Computed values

With RPBE at r2SCAN's lattice, we obtain for As on N's site next to B on Ga's site in wurtzite GaN (space group P63mc) (charge +4, C1 symmetry, local vibrational mode: the 3rd highest of 5 found about its light atoms, mostly of atoms other than the defect's B) (remark: further local modes may be missing; may lie within the host's longitudinal optical band) a harmonic vibrational frequency of 737 cm-1.
With GGA-PBEsol, we obtain for the band of the Si-H stretch of SiH bonded to three Si (2 modes per cell) beside the reacting site before the step PH3(g) → PH2* + H* (at two bonded surface atoms (bare Ge and bare Ge)) on otherwise H-passivated (110) surface of Si (cell covering 1.3 square nanometres) a harmonic freq. (intensity-weighted avg.) of 2078 cm-1.
With rev-vdW-DF2, we obtain for the band of the Ge-H stretch of GeH bonded to three Si (one mode per cell) at the reacting site before the step O-H* + SiMe3(NMe2) → O-SiMe3* + HNMe2 on Si0.5Ge0.5(100), with OH on each dimer's Si and H on its Ge, on alternate sides of the row (1.2 nm² cell) (remark: one random arrangement of the alloy) a harmonic frequency of 1956 cm-1.
With PBEsol at r2SCAN's lattice, we obtain for Si on La's site next to a vacancy of O in hexagonal La2O3 (space group P-3m1) (charge +2, at a 6-fold site of O, C1 but nearly Cs symmetry, local vibrational mode: the highest of 4) (remark: its lab check passed, but had no case like this) a harmonic vibrational frequency of 832 cm-1.
Calculations on the band of the bend of OH bonded to Hf and Si (mixed with the Si-O stretch of OH bonded to Si; bend of OH bonded to Si; the higher in wavenumber of 2 such; 2 modes per cell) at the reacting site before the step Hf-O-H* + ZrCl4 → Hf-O-ZrCl3* + HCl (earlier: HfCl4 binds at O-H and loses Cl as HCl, then H2O replaces the grafted group's Cl with OH, releasing HCl (three times)) on alpha-cristobalite SiO2 (101) surface carrying 4.9 × 10¹⁴ single silanols/cm² (cell covering 1.6 square nanometres) with GGA-PBEsol (remark: such values missed their lab check in r2SCAN+rVV10) yield a harmonic freq. (intensity-weighted avg.) of 973 cm-1.
With rev-vdW-DF2, we obtain for the band of the symmetric Mo-O stretch of O bonded to Hf and Mo (one mode per cell) at the reacting site after the step O-H* + O-MoO2Cl* → (O)2MoO2* + HCl (earlier: MoO2Cl2 binds at O-H and loses Cl as HCl) on (-111) facet of monoclinic HfO2 hydroxylated to 2.3 terminal and 2.3 bridging OH sites per nm² (cell covering 1.3 square nanometres) (remark: such values missed their lab check in r2SCAN+rVV10; other bonds also changed, which the equation doesn't show; the product may have lower forms) a harmonic frequency of 813 cm-1.
With rev-vdW-DF2, we obtain for the band of the antisymmetric deformation of CH3 bonded to O (mixed with the umbrella of CH3 bonded to O; 4 modes per cell) at the reacting site after the step O-H* + SiPh(OMe)3 → O-SiPh(OMe)2* + MeOH on hydroxylated α-Al2O3(0001) slab bearing 15.3 bridging OH per square nanometer of surface (cell covering 1.4 square nanometres) (remark: such values missed their lab check in r2SCAN+rVV10; the product may have lower forms) a harmonic freq. (intensity-weighted avg.) of 1444 cm-1.
Calculations on the band of the rock of NH2 bonded to Si (4 modes per cell) at the reacting site before the step N-H* + Hf(NMe2)4 → N-Hf(NMe2)3* + HNMe2 on β-Si3N4(10-10) with 4.5 NH2 and 4.5 NH per nm² (1.3 nm² cell) with r2SCAN+rVV10 (remark: such values missed their lab check in r2SCAN+rVV10) yield a harmonic freq. (intensity-weighted avg.) of 937 cm-1 and a harmonic vibrational frequency upon H-to-D isotopic substitution of 734 cm-1.
With rev-vdW-DF2, we obtain for the band of the antisymmetric deformation of CH3 bonded to O (2 modes per cell) at the reacting site before the step OMe* → O* + CH3* (earlier: OMe is adsorbed alone) on Mo(110) (clean) (cell covering 1.1 square nanometres) (remark: such values missed their lab check in r2SCAN+rVV10) a harmonic freq. (intensity-weighted avg.) of 1423 cm-1.
Calculations on Mg on Sc's site next to N on O's site in cubic Sc2O3 (space group Ia-3) (charge +1, C1 symmetry, local vibrational mode: the only one, mainly a stretch of O-N) with HSE06 at r2SCAN's lattice (remark: its lab check passed, but had no case like this) yield a harmonic vibrational frequency of 1074 cm-1.
With PBEsol at r2SCAN's lattice, we obtain for C on As's site next to Ga on As's site in zinc-blende GaAs (space group F-43m) (charge +1, Cs symmetry, local vibrational mode: the highest of 3) (remark: the structure may be metastable in r2SCAN; the ground state's spin is unsure) a vibrational wavenumber in the harmonic approximation using a cell with 64 sites and a single k point of 575 cm-1.
With HSE06 at r2SCAN's lattice, we obtain for a pair made of Ge on the In site and Si on the In site in bixbyite In2O3 (space group Ia-3) (charge +2, C1 symmetry, local vibrational mode: the highest of 5 found about its light atoms, mainly a stretch of O-Si) (remark: its lab check passed, but had no case like this) a harmonic vibrational frequency of 835 cm-1.
With rev-vdW-DF2, we obtain for the band of the bend of OH bonded to Ga and W (the higher in wavenumber of 2 such; one mode per cell) at the reacting site before the step O-H* + O-WF5* → (O)2WF4* + HF (earlier: WF6 binds at O-H and loses F as HF) on amorphous InGaZnO4 with a surface OH density of 6.9 nm⁻² (cell covering 1.2 square nanometres) (remark: such values missed their lab check in r2SCAN+rVV10; one small patch, and a learned potential made the glass) a harmonic frequency of 917 cm-1.
Calculations on the band of the antisymmetric N-C stretch of CH3 bonded to N (mixed with the rock of CH3 bonded to N; one mode per cell) at the reacting site after the step SiMe3(NMe2) → SiMe3* + NMe2* on Cu(110) (clean) (cell covering 1.1 square nanometres) with rev-vdW-DF2 (remark: such values missed their lab check in r2SCAN+rVV10; the product may have lower forms) yield a harmonic frequency of 1119 cm-1.
Calculations on the band of the Ge-H stretch of GeH bonded to three Ge (one mode per cell) at the reacting site after the step SiH2Cl2(g) → SiHCl2* + H* (at the two atoms of one dimer (bare Ge and bare Ge)) on clean Ge(001)-2×1 (2.6 nm² cell) with GGA-PBEsol (remark: the product may have lower forms) yield a harmonic frequency of 1985 cm-1.
Calculations on the band of the antisymmetric Ru-O stretch of O bonded to two Ru (one mode per cell) at the reacting site after the step RuO4 → RuO3* + O* on Ru(0001) (clean) (cell covering 1.0 square nanometres) with r2SCAN+rVV10 (remark: such values missed their lab check in r2SCAN+rVV10; the product may have lower forms) yield a harmonic frequency of 485 cm-1.